Calculated properties

| Formula | Space group | Case | Theory | Remark | Result | measured |
|---|---|---|---|---|---|---|
| CaSnZnO3 | P4mm | - | DFT (LDA) | - | heat of formation -1.82 eV/atom | - |
| In2BAs3 | P3m1 | -0.5% uniaxial strain along [0001] | DFT-PBEsol | - | cell parameter a 4.001 Å; c-axis length 9.987 Å; density 5.580 g cm⁻³; average nearest-neighbor distance 2.354 Å; shortest In–X distance (X in the first shell) 2.550 Å; distance from indium to the furthest atom in its first coordination sphere 2.612 Å | - |
| Na6PBi | P-6m2 | +2.25% biaxial strain in the (0001) plane, other dimensions held | PBEsol0 | - | theoretical lowest direct bandgap 0.923 eV | - |
| rutile TiO2 | - | biaxial ε_∥ = +1%, (001) plane | r²SCAN+D3(BJ) | - | theoretical energy band gap 2.24 eV | unstrained TiO2 (rutile, P42/mnm): band gap = 3.03 eV (bulk) |
| NiAl2 | C2/m, No. 12 | biaxial ε_∥ = -1.5%, (001) plane | PET-OMat-S (machine-learned potential) | - | volume per atom 13.2 Å3/atom | - |
| K2LiVS4 | Fddd, No. 70 | biaxial ε_∥ = +2%, (001) plane | DFT-PBEsol | - | theoretical energy band gap 1.53 eV | - |
| Y2ScAlN4 | I4/mmm, No. 139 | - | DFT-PBE | - | lowest q = 0 optical phonon frequency ν_opt (minus sign if imaginary) -279.1 cm^-1 | - |
| SnSi4C5 | R3m, No. 160 | +2.4% (10-10) biaxial strain, out-of-plane dimension fixed | GFN1-xTB (tight binding) | - | strain energy per atom 19.41 meV/atom; mean in-plane normal stress in the tension-positive convention 10.54 GPa | - |
| PtNi6 | R-3m, No. 166 | treated as non-magnetic | DFT-PBE | - | ΔE relative to the ferromagnetic (FM) start 60.61 meV per Ni atom | - |
| V2AlO4 | I41/amd, No. 141 | biaxial ε_∥ = -1.5%, (001) plane | DFT (LDA) | - | maximum atom-resolved spin moment 2.128 μB | - |
| Pb2TaSnO6 | P4/mmm | - | DFT-PBE | - | heat of formation -1.71 eV/atom | - |
| Mg2TiGeO6 | R3 | - | DFT-r2SCAN | - | cell parameter a 5.009 Å; c-axis length 13.75 Å; density 4.418 g cm⁻³; average nearest-neighbor distance 1.903 Å; shortest Ti–X distance (X in the first shell) 1.891 Å; distance from titanium to the furthest atom in its first coordination sphere 2.065 Å | - |
| Au3CuSn4 | Pmma, No. 51 | - | SevenNet-0 (machine-learned potential) | - | heat of formation -0.14 eV/atom | - |
| ReMoO6 | P4212, No. 90 | at the lattice parameters of WMoO6 | DFT-PBEsol | - | N(E) within ~0.4 eV of E_F 0.220 states/eV per atom | - |
| Rb2SrPbBr6 | P21/c, No. 14 | uniaxial strain ε = -3.6% along [100] | PET-OMat-S (machine-learned potential) | - | volume per atom 39.3 Å3/atom | - |
| SnMoS2Se2 | P3m1 | - | PBE+D3(BJ) | - | density 5.824 g cm⁻³; average nearest-neighbor distance 2.553 Å; cell parameter a 3.432 Å; c-axis length 12.20 Å; ⟨d⟩ from the Sn site to its 6 NNs 2.629 Å | - |
| InNbO4 | P-4m2, No. 115 | pressure: 2 GPa | DFT-PBE | - | m_h* (harmonic average over directions) 1.550 m_0 | - |
| CdI2-type SnSe2 | - | - | PBE+D3(BJ) | - | lowest q = 0 optical phonon frequency ν_opt (minus sign if imaginary) 123.6 cm^-1 | - |
| 4H-SiC | P63mc, No. 186 | initially P63mc, polymorph 1 | DFT-PBEsol | doubtful: it includes the strain energy of another functional's geometry | relative energy vs. the R3m polymorph -1.00 meV/atom | - |
| TiNbO4 | Cmmm, No. 65 | - | DFT-PBE | without LO-TO splitting | highest optical phonon frequency at Γ 628 cm^-1 | - |
| In2Ge2O5 | P-3m1, No. 164 | - | rev-vdW-DF2 | - | m_h* (harmonic average over directions) 1.236 m_0 | - |
| FeCoPdNi | Pmmm, No. 47 | - | DFT-PBEsol | - | cell parameter a 3.567 Å; length of lattice vector b 3.585 Å; c-axis length 3.691 Å; density 9.850 g cm⁻³; average nearest-neighbor distance 2.528 Å | - |
| Ga5InP4As2 | Cm | - | PET-OMat-S (machine-learned potential) | - | lowest q = 0 optical phonon frequency ν_opt (minus sign if imaginary) 47.77 cm^-1 | - |
| HfSnO4 | R-3m | at 20 GPa | DFT-PBEsol | - | cell parameter a 3.443 Å; c-axis length 17.59 Å; density 9.964 g cm⁻³; average nearest-neighbor distance 2.125 Å; shortest Sn–X distance (X in the first shell) 2.127 Å; distance from tin to the furthest atom in its first coordination sphere 2.187 Å | - |
| C49 HfSi2 | - | - | DFT-r2SCAN | - | N(E) within ~0.2 eV of E_F 0.200 states/eV per atom | - |
| FeCoW2O8 | P2, No. 3 | biaxial ε_∥ = +3%, (001) plane | DFT-PBE | - | maximum atom-resolved spin moment 3.707 μB; strain energy per atom 12.59 meV/atom; mean in-plane normal stress in the tension-positive convention 6.208 GPa | - |
| K2TaSbO6 | P4/mmm, No. 123 | uniaxial strain ε = +3% along [110] | DFT-PBEsol | - | strain energy per atom 9.358 meV/atom; applied uniaxial stress (σ > 0 for tension) 8.086 GPa | - |
| hexagonal GaS | - | - | PBEsol+D3(BJ) | - | theoretical lowest direct bandgap 1.650 eV | smallest direct gap = 2.83 eV (single crystal, 298 K, E0 reflection peak at zone centre, possibly excitonic, same for both polarizations) |
| TlGaS2 | - | 2D sheet, in-plane ε_xx = ε_yy = +1% | DFT-PBEsol | without LO-TO splitting | highest optical phonon frequency at Γ 304 cm^-1 | - |
| AlN | - | uniaxial [11-20] strain of +3%, laterally clamped | DFT-PBEsol | - | lowest q = 0 optical phonon frequency ν_opt (minus sign if imaginary) 235.8 cm^-1; relative permittivity ε_r (electronic contribution, averaged over directions) 4.629; static refractive index n(0) averaged over directions 2.151 | unstrained AlN (P63mc): electronic permittivity = 4.6; unstrained AlN (wurtzite, P63mc): refractive index = 2.15 (300 K, infrared) |
| InGaSe2 | - | 2D sheet, -1% uniaxial strain along the shortest lattice vector | DFT-PBEsol | - | strain energy per atom 0.717 meV/atom; uniaxial membrane stress (negative in compression) -0.630 N/m | - |
| RhNiAl2 | P4/mmm, No. 123 | uniaxial [001] strain of +2.4%, laterally clamped | PW91 | - | N(E) within ~0.2 eV of E_F 0.438 states/eV per atom; mean Fermi speed 4.621 10⁵ m/s; strain energy per atom 5.197 meV/atom; applied uniaxial stress (σ > 0 for tension) 5.152 GPa | - |